First-principles data

Calculations on BaO (100) on top of HoN (100) with r2SCAN+rVV10 with HSE06 band edges (remark: 4f levels left out) yield a VBM of BaO relative to HoN of -1.36 eV and a CBM of BaO relative to HoN of 1.03 eV.
With r2SCAN+rVV10 with HSE06 band edges, we obtain for I41/a BaMoO4(001) on F-43m CdS(110), fit 2 a VBM of BaMoO4 relative to CdS of -2.05 eV and a CBM of BaMoO4 relative to CdS of 1.36 eV.
With r2SCAN+rVV10 with HSE06 band edges, we obtain for AgBr (100) on top of Ag2SiS3 (001) a VBM of AgBr relative to Ag2SiS3 of 0.642 eV and a CBM of AgBr relative to Ag2SiS3 of 0.0786 eV.
Calculations on F-43m GaP(100) on R-3 CaSnO3(10-14), fit 2 with r2SCAN+rVV10 with HSE06 band edges yield a VBM of GaP relative to CaSnO3 of 3.30 eV and a CBM of GaP relative to CaSnO3 of 0.708 eV.
Calculations on NaF (100) on top of PbSe (100) with r2SCAN+rVV10 with HSE06 band edges yield a VBM of NaF relative to PbSe of -4.74 eV and a CBM of NaF relative to PbSe of 3.78 eV.
With r2SCAN+rVV10 with HSE06 band edges, we obtain for RbCl (100) on top of InGaSb2 (100) [zincblende (110)], lattice match 3 a VBM of RbCl relative to InGaSb2 of -3.67 eV and a CBM of RbCl relative to InGaSb2 of 2.51 eV.
Calculations on P4/nmm BiOCl(001) on P-43m Cu3NbSe4(110), fit 2 with r2SCAN+rVV10 with HSE06 band edges yield a VBM of BiOCl relative to Cu3NbSe4 of -3.37 eV and a CBM of BiOCl relative to Cu3NbSe4 of -2.15 eV.
With r2SCAN+rVV10 with HSE06 band edges, we obtain for AlF3 (0001) on top of PtF4 (010), lattice match 2 a VBM of AlF3 relative to PtF4 of -2.33 eV and a CBM of AlF3 relative to PtF4 of 5.12 eV.
With r2SCAN+rVV10 with HSE06 band edges, we obtain for MgO (100) on top of Y2O3 (110) a VBM of MgO relative to Y2O3 of 0.0689 eV and a CBM of MgO relative to Y2O3 of 1.08 eV.
Calculations on ZnF2 (101) on top of Te2O5 (10-1), lattice match 4 with r2SCAN+rVV10 with HSE06 band edges yield a VBM of ZnF2 relative to Te2O5 of -1.53 eV and a CBM of ZnF2 relative to Te2O5 of 1.29 eV.
With r2SCAN+rVV10 with HSE06 band edges, we obtain for TiO2 (100) (P42/mnm) on top of HoN (100) (remark: 4f levels left out) a VBM of TiO2 relative to HoN of -2.93 eV and a CBM of TiO2 relative to HoN of -0.387 eV.
With r2SCAN+rVV10 with HSE06 band edges, we obtain for MoSe2 (0001) on top of PdSe2 (001) a VBM of MoSe2 relative to PdSe2 of -0.457 eV.
With r2SCAN+rVV10 with HSE06 band edges, we obtain for C2/c Nb2O5(100) on Fd-3m CoAl2O4(111) a VBM of Nb2O5 relative to CoAl2O4 of -2.33 eV and a CBM of Nb2O5 relative to CoAl2O4 of -3.31 eV.
Calculations on BaO (100) on top of FeAs2 (010), lattice match 2 with r2SCAN+rVV10 with HSE06 band edges yield a VBM of BaO relative to FeAs2 of 0.183 eV and a CBM of BaO relative to FeAs2 of 2.09 eV.
With r2SCAN+rVV10 with HSE06 band edges, we obtain for SnS (100) on top of CuSbS2 (001) a VBM of SnS relative to CuSbS2 of 0.863 eV and a CBM of SnS relative to CuSbS2 of 0.453 eV.
With r2SCAN+rVV10 with HSE06 band edges, we obtain for BiOBr (001) on top of NdS2 (100) (remark: 4f levels left out) a VBM of BiOBr relative to NdS2 of -2.15 eV and a CBM of BiOBr relative to NdS2 of -0.368 eV.
With r2SCAN+rVV10 with HSE06 band edges, we obtain for RbF (100) on top of KZnF3 (100) a VBM of RbF relative to KZnF3 of -1.30 eV and a CBM of RbF relative to KZnF3 of 0.0690 eV.
With r2SCAN+rVV10 with HSE06 band edges, we obtain for Ge2Sb2Te5 (0001) on top of Y3TaO7 (110) a VBM of Ge2Sb2Te5 relative to Y3TaO7 of 2.95 eV and a CBM of Ge2Sb2Te5 relative to Y3TaO7 of -1.78 eV.
Calculations on R-3c AlF3(11-20) on P-3m1 Ba3MgNb2O9(11-20) with r2SCAN+rVV10 with HSE06 band edges yield a VBM of AlF3 relative to Ba3MgNb2O9 of -3.89 eV and a CBM of AlF3 relative to Ba3MgNb2O9 of 2.60 eV.
With r2SCAN+rVV10 with HSE06 band edges, we obtain for Pb2ZrTiO6 (110) [perovskite (100)] on top of BaMg2Bi2 (0001) a VBM of Pb2ZrTiO6 relative to BaMg2Bi2 of -3.31 eV.
Calculations on LiF (100) on top of NbBO4 (110) with r2SCAN+rVV10 with HSE06 band edges yield a VBM of LiF relative to NbBO4 of -1.10 eV and a CBM of LiF relative to NbBO4 of 6.44 eV.
With r2SCAN+rVV10 with HSE06 band edges, we obtain for P63/mmc MoTe2(0001) on Pnma PbBr2(001) a VBM of MoTe2 relative to PbBr2 of 1.76 eV and a CBM of MoTe2 relative to PbBr2 of -0.545 eV.
Calculations on CaMoO4 (001) on top of Cu2WS4 (001) with r2SCAN+rVV10 with HSE06 band edges yield a VBM of CaMoO4 relative to Cu2WS4 of -1.67 eV and a CBM of CaMoO4 relative to Cu2WS4 of 0.852 eV.
Calculations on BaS (100) on top of SrSe (100), lattice match 2 with r2SCAN+rVV10 with HSE06 band edges yield a VBM of BaS relative to SrSe of -0.200 eV and a CBM of BaS relative to SrSe of -0.0743 eV.